DFT results

r2SCAN predicts that an In atom (neighbours O at 1.99, 2.02, 2.09 and 2.16 Å; nearest metal In at 3.04 Å; 2.07 Å from the defect) at an O vacancy (charge +2; the missing O was bonded to 4 In; nearest metals In at 2.1 Å, In at 2.3 Å, In at 2.3 Å, In at 2.6 Å and Zn at 3.0 Å) in a-In-Zn-O (cation ratio In:Zn = 1:1) (remark: such values missed their lab check, which had only other elements; a learned potential made the glass) has a QCC C_Q for In-115 of -397 MHz and a quadrupolar asymmetry of 0.38.